{"formula": "SiO2", "sg": "C2/c", "xc": "r2SCAN", "E_f [eV atom⁻¹]": -3.0, "experiment": "SiO2 (low quartz (α-quartz), P3121): formation enthalpy = -910.9 kJ/mol, or -3.147 eV/atom (298 K)"}
{"formula": "CaAg2O4", "sg": "C2/c", "xc": "r2SCAN", "compression modulus [GPa]": 65}
{"formula": "Li4Mg2GeSi3Te4S8", "sg": "P1", "xc": "r²SCANh", "net magnetization [Bohr magnetons per atom]": 0.0}
{"formula": "CsNaSe2", "sg": "P63/mmc", "xc": "G0W0@r²SCAN", "quasi-particle gap from single-shot GW [eV]": 2.66}
{"formula": "BaLaPd6", "sg": "P4/mmm", "xc": "r²SCAN, harmonic", "r2SCAN-calculated lowest optical vibrational frequency at Γ (minus sign for imaginary modes) [cm⁻¹]": 46, "r2SCAN maximum zone-center phonon frequency without the nonanalytic correction [cm⁻¹]": 154, "DFT (r2SCAN) frequency of the lowest-lying period-doubling lattice mode (imaginary taken as negative) [cm⁻¹]": 31, "largest-magnitude imaginary frequency in the r2SCAN phonon spectrum (shown as negative, 0 if none) [cm⁻¹]": 0, "ω_max (r2SCAN) [cm⁻¹]": 158, "mean vibrational frequency from the r²SCAN functional [cm⁻¹]": 95}
{"formula": "Cd4ZnBe3S8(1 -1 0) surface", "sg": "P1", "xc": "r²SCAN+rVV10", "surface energy [J m⁻²]": 0.6}
{"formula": "BaPbO3", "sg": "R-3c", "xc": "r2SCAN", "density ρ [g/cm3]": 8.26, "energy relative to competing phases [meV/atom]": -29, "crystal binding energy relative to isolated atoms [eV atom⁻¹]": 4.59, "experiment": "BaPbO3 (perovskite type): density = 8.352 g/cm³ (X-ray cell volume)"}
{"formula": "ZnHfN2(11-20) surface", "sg": "P3m1", "xc": "r2SCAN", "remark": "on (11−20), C next to Hf, H to Hf and N", "CH4 dissociation barrier starting from the gas-phase molecule at the r2SCAN level [eV]": 0.59, "dissociation barrier of adsorbed CH4 (r2SCAN) [eV]": 0.78, "transition-state (TS) energy for CH4 splitting at the r2SCAN level [eV]": 0.59}
{"formula": "Ba4Sc2Hf2O11", "sg": "I4/mmm", "xc": "r2SCAN", "calculated electronic band gap [eV]": 2.5}
{"formula": "Ag7In24GeBAs16Se15", "sg": "Cm", "xc": "HSEsol", "V/N [Å³/atom]": 27}
{"formula": "Si10C10F", "sg": "P-3m1", "xc": "r²SCAN+rVV10", "calculated electronic band gap [eV]": 1.6}
{"formula": "InAl2As3", "sg": "Cmc21", "xc": "HSE06", "calculated smallest valence-to-conduction band separation at the same k-point [eV]": 2.01}
{"formula": "Ca3SnGe2(BO3)6", "sg": "P-1", "xc": "r2SCAN", "calculated electronic band gap [eV]": 5.2}
{"formula": "Zr36SiO36", "sg": "Cm", "xc": "PBEsol", "compression modulus [GPa]": 208}
{"formula": "La3InAs3(0 0 1) surface", "sg": "P4/nmm", "case": "slab: large", "xc": "BEEF-vdW, on RPBE's structures", "energy of adsorption E_ad of hydrogen at the BEEF-vdW level [eV]": 0.07, "E_ads of CO (BEEF-vdW) [eV]": -0.41, "BEEF-vdW adsorption energy of H relative to that of CO [eV]": 0.48}
{"formula": "Ta36AuSi17C18", "sg": "R3m", "case": "(0001) surface", "xc": "r2SCAN", "surface energy [J m⁻²]": 2.4}
{"formula": "LaTiSbO6", "sg": "P2/m", "xc": "G0W0 with the Bethe-Salpeter equation (from r²SCAN)", "calculated optical energy gap from BSE on top of G0W0 [eV]": 4.14, "lowest zero-momentum exciton energy E_X (G0W0/BSE) [eV]": 4.18, "calculated excitonic binding energy entering the optical bandgap [eV]": 0.31}
{"formula": "Sc2Hf7N10", "sg": "P-1", "xc": "r2SCAN", "net magnetization [Bohr magnetons per atom]": 0.0}
{"formula": "CoRuAlSi", "sg": "P4/nmm", "xc": "r2SCAN", "V/N [Å³/atom]": 12}
{"formula": "BaCeGd11Cu3O24", "sg": "P1", "xc": "HSE06", "calculated smallest valence-to-conduction band separation at the same k-point [eV]": 2.37, "density ρ [g/cm3]": 7.61, "energy relative to competing phases [meV/atom]": 86}
{"formula": "CsSe4S5", "sg": "P-1", "xc": "r²SCAN+rVV10", "V/N [Å³/atom]": 30}
{"formula": "BaIr3O6", "sg": "Cmcm", "xc": "r2SCAN", "density ρ [g/cm3]": 8.81, "crystal binding energy relative to isolated atoms [eV atom⁻¹]": 5.28, "DOS(E_F) [per eV per atom]": 0.347}
{"formula": "La2ZnO4", "sg": "I4/mmm", "xc": "r2SCAN", "compression modulus [GPa]": 135}
{"formula": "Li3GaAl2As2Te2Br2", "sg": "P-4m2", "xc": "r²SCAN+rVV10", "density ρ [g/cm3]": 3.87, "crystal binding energy relative to isolated atoms [eV atom⁻¹]": 3.46}
{"formula": "Hf7Al3B20", "sg": "P6/mmm", "xc": "PBEsol", "density ρ [g/cm3]": 9.12, "energy relative to competing phases [meV/atom]": 54, "DOS(E_F) [per eV per atom]": 0.14}
{"formula": "BaBiSe2F", "sg": "P4/nmm", "xc": "optB86b-vdW", "net magnetization [Bohr magnetons per atom]": 0.0}
{"formula": "TeO3", "sg": "P21/m", "xc": "the study of doping limits (r²SCAN, against HSE06's band edges)", "p-type pinning energy relative to the VBM [eV]": 1.33}
{"formula": "ScZr2V3N3(0 0 1) surface", "sg": "Pmmn", "xc": "r2SCAN", "E_vac − E_F [eV]": 2.6}
{"formula": "LaNiIn", "sg": "P-62m", "xc": "r2SCAN", "net magnetization [Bohr magnetons per atom]": 0.0}
{"formula": "AgScHfSe4(1 1 0) surface", "sg": "P4122", "case": "slab: large", "xc": "the study of adsorption in HSE06+D4 (starting from r²SCAN's structures)", "energy of adsorption of CO from the D4-corrected HSE06 hybrid functional [eV]": -0.81}
{"formula": "Fe2CoNiSb8", "sg": "P-1", "xc": "r2SCAN", "calculated electronic band gap [eV]": 0.0}
{"formula": "Na21Sr2O(CN2)11(NH2)", "sg": "Cm", "xc": "r²SCAN+rVV10", "net magnetization [Bohr magnetons per atom]": 0.0}